DFT results

## PtAgO2 [C2/m], (110) surface, 8.8 Å film
HISS results
electron affinity: 5.88 eV

## KAg2PSe4 [I-42m], (100) surface, 6.8 Å film
r²SCAN+rVV10 results
electron affinity: 3.40 eV

## Ba2Hf3O8 [C2/m], (110) surface, 5.7 Å film
GGA-PBEsol results
electron affinity: 1.69 eV

## MgBeSe2 [P3m1, no. 156], (11-20) face, 11.6 Å thick
PBEsol+D3(BJ) results
electron affinity: 2.97 eV

## SrHOCl [P63mc, no. 186], (11-20) face, 8.2 Å thick
r²SCAN results
electron affinity: 1.21 eV

## In2Al3P3As2 [Imm2], (100) surface, 8.1 Å film
GGA-PBEsol results
electron affinity: 4.23 eV

## In2Te3 (indium(III) telluride), 2D form
TASK results
electron affinity: 4.10 eV

## Rb2MgHF3, (100) thin film, film thickness ca. 10 Å, Miller indices {100} in the underlying tetragonal lattice, K substitution at the outermost Rb positions
r²SCAN results
electron affinity: 0.40 eV

## AuSnInSe3 [Cmcm, no. 63], (010) face, 13.9 Å thick
GAM results
electron affinity: 3.78 eV

## LiRuO3 [Pnma], (001) surface, 10.0 Å film
HSEsol results
remark: doubtful
electron affinity: 5.89 eV

## TlNbOBr4 [C2, no. 5], 2D form, number of layers: 1
r²SCAN+rVV10 results
electron affinity: 5.46 eV

## SiGe [P21/m, no. 11], (010) face, H-terminated 3.9 Å slab
LAK results
electron affinity: 2.53 eV

## Y2PtTe [R3m, no. 160], (11-20) face, 6.2 Å thick
r²SCAN results
electron affinity: 3.28 eV

## Ag2SnSSe2 [Cmc21], (010) surface, 3.6 Å film
r²SCAN+rVV10 results
electron affinity: 4.12 eV

## GaTaO4 [Pna21], (010) surface, 4.6 Å film
r²SCAN results
electron affinity: 4.38 eV

## PbCd2SeTe2 [Cm, no. 8], (010) face, 11.3 Å thick
HSE12s results
electron affinity: 3.41 eV